| crystal | system | functional | remark | result |
|---|---|---|---|---|
| a-In–Ga–Zn–O with cation ratio In:Ga:Zn = 4:2:3 | O atom (bonded to 1 In, 1 Ga and 2 Zn; 3.21 Å from the defect) at an O vacancy with one H 2.2 Å away (charge -1; as H on metal; the missing O was bonded to 2 In and 2 Ga; the metals nearest to the vacant site are In at 1.5 Å, Zn at 1.7 Å, In at 2.3 Å, Ga at 2.8 Å and Ga at 3.7 Å) | HSE06 on r2SCAN geometries | such values missed their lab check; a learned potential made the glass; metals trap two of the electrons, and in HSE06 such forms are almost never as stable as charge +1 | oxygen-17 quadrupolar coupling C_Q 3.55 MHz |
| a-In–Ga–Zn–O with cation ratio In:Ga:Zn = 4:1:1 | O atom (bonded to 3 In at 2.05 to 2.06 Å), defect-free, quenched sample 5 | HSE06 on r2SCAN geometries | such values missed their lab check; a learned potential made the glass | oxygen-17 quadrupolar coupling C_Q 5.56 MHz |
| amorphous In-Ga-Zn oxide (In:Ga:Zn = 1:4:1) | O atom (bonded to 1 In, 2 Ga and 1 Zn; to 1 In and 2 Ga without the defect; 3.41 Å from the defect) at an O vacancy (charge 0; the missing O was bonded to 1 Ga and 2 Zn; nearest metals Zn at 1.5 Å, Ga at 1.7 Å, Zn at 1.9 Å, Ga at 3.2 Å and In at 3.6 Å) | HSE06 on r2SCAN geometries | such values missed their lab check; a learned potential made the glass; includes a lasting rearrangement of the glass | oxygen-17 quadrupolar coupling C_Q 4.13 MHz |
| non-crystalline In-Ga oxide of metal composition In:Ga = 1:2 | O atom (bonded to 1 In and 2 Ga; 2.63 Å from the defect) at an O vacancy holding one H (charge +1; as H on metal; the missing O was bonded to 3 Ga; nearest metals Ga at 1.7 Å, Ga at 1.9 Å, Ga at 2.2 Å, In at 3.2 Å and Ga at 3.7 Å) | HSE06 on r2SCAN geometries | such values missed their lab check; a learned potential made the glass; includes a lasting rearrangement of the glass | oxygen-17 quadrupolar coupling C_Q 5.63 MHz |
| amorphous Ga-Zn oxide (Ga:Zn = 1:1) | O atom (bonded to 2 Ga and 2 Zn; 3.59 Å from the defect) at an O vacancy (charge 0; the missing O was bonded to 1 Ga and 2 Zn; nearest metals Zn at 1.4 Å, Ga at 1.7 Å, Zn at 1.9 Å, Ga at 3.1 Å and Ga at 3.4 Å) | HSE06 on r2SCAN geometries | such values missed their lab check; a learned potential made the glass | oxygen-17 quadrupolar coupling C_Q 2.57 MHz |
| amorphous In-Ga-Zn oxide (In:Ga:Zn = 1:3:6) | O atom (bonded to 1 In and 2 Zn at 1.92 to 2.02 Å), defect-free, quenched sample 7 | HSE06 on r2SCAN geometries | such values missed their lab check; a learned potential made the glass | oxygen-17 quadrupolar coupling C_Q 5.79 MHz |
| non-crystalline In-Zn oxide of metal composition In:Zn = 2:1 | O atom (bonded to 2 In and 1 Zn; 3.72 Å from the defect) at interstitial H (charge -1; as a hydroxyl; nearest metals Zn at 2.5 Å, Zn at 2.6 Å, Zn at 2.6 Å, In at 2.7 Å and In at 2.8 Å) | LAK on r2SCAN geometries | such values missed their lab check; a learned potential made the glass; it may ionize in a larger cell; metals trap two of the electrons, and in HSE06 such forms are almost never as stable as charge +1 | oxygen-17 quadrupolar coupling C_Q 4.63 MHz |
| amorphous Ga-Zn oxide (Ga:Zn = 1:5) | O atom (bonded to 1 Ga and 3 Zn at 1.86 to 2.15 Å), defect-free, quenched sample 3 | HSE06 on r2SCAN geometries | such values missed their lab check; a learned potential made the glass | oxygen-17 quadrupolar coupling C_Q 3.25 MHz |
| non-crystalline Ga-Zn oxide of metal composition Ga:Zn = 1:2 | O atom (bonded to 1 Ga and 2 Zn; 2.64 Å from the defect) at an O vacancy (charge 0; the missing O was bonded to 1 Ga and 3 Zn; nearest metals Ga at 1.4 Å, Zn at 1.6 Å, Zn at 2.2 Å, Zn at 2.3 Å and Zn at 3.2 Å) | r2SCAN meta-GGA | such values missed their lab check; a learned potential made the glass | oxygen-17 quadrupolar coupling C_Q 4.90 MHz; EFG tensor asymmetry 0.51 |
| low-density a-InGaZnO₄ (ρ = 5.24 g/cm³) | O atom (bonded to 1 In, 2 Ga and 1 Zn; to 1 In, 1 Ga and 1 Zn without the defect; 3.36 Å from the defect) at an O vacancy with one H 3.1 Å away (charge -1; as H on metal; the missing O was bonded to 1 In, 2 Ga and 1 Zn; the metals nearest to the vacant site are Zn at 1.6 Å, In at 2.0 Å, Ga at 2.3 Å, In at 3.2 Å and Ga at 3.4 Å) | HSE06 on r2SCAN geometries | such values missed their lab check; a learned potential made the glass; it may ionize in a larger cell; metals trap two of the electrons, and in HSE06 such forms are almost never as stable as charge +1 | oxygen-17 quadrupolar coupling C_Q -2.49 MHz |
| a-In–Ga–Zn–O with cation ratio In:Ga:Zn = 3:2:1 | O atom (bonded to 2 In and 1 Ga; 3.00 Å from the defect) at interstitial H (charge -1; as a hydroxyl; nearest metals In at 2.6 Å, Zn at 2.6 Å, In at 2.7 Å, Ga at 2.8 Å and Ga at 3.0 Å) | HSE06 on r2SCAN geometries | such values missed their lab check; a learned potential made the glass; it may ionize in a larger cell; metals trap two of the electrons, and in HSE06 such forms are almost never as stable as charge +1; the sign means little, as η is near 1 | oxygen-17 quadrupolar coupling C_Q 5.41 MHz |
| non-crystalline Ga-Zn oxide of metal composition Ga:Zn = 5:1 | O atom (bonded to 4 Ga; 3.08 Å from the defect) at an O vacancy holding one H (charge -1; as H on metal; the missing O was bonded to 3 Ga; nearest metals Ga at 1.6 Å, Ga at 1.7 Å, Ga at 2.1 Å, Ga at 3.2 Å and Ga at 3.6 Å) | r2SCAN meta-GGA | such values missed their lab check; a learned potential made the glass; metals trap two of the electrons; the sign means little, as η is near 1 | oxygen-17 quadrupolar coupling C_Q -2.12 MHz; EFG tensor asymmetry 0.95 |